Simulation summary

crystal & symmetry & system & method & remark & result \\
\hline
Ga$_3$AlP$_4$ & P$\bar{4}$3m & substitutional carbon impurity at the phosphorus site, ordered alloy, elemental reference states for all atomic chemical potentials & HSE06 hybrid DFT & not checked against measurements & midgap formation energy 2.34 eV; defect charge state q (E$_F$ at midgap) -1 e; charge-state -1 formation energy (E$_F$ at the VB maximum) 3.48 eV \\
O vacancy with added 2 H near the interface of Al-doped HfO2/SiO2 on Si(001) & - & 0.5 Å into the amorphous SiO2 from interface 2, the first interface of SiO2 with HfO2 & TASK & one site in one model; one charge is only metastable; the passivant doesn't stay bonded at the defect; the same calculation in HSE06 missed its lab check & Fermi energy relative to the Si VBM at which charge states +2 and 0 are equally stable -0.80 eV \\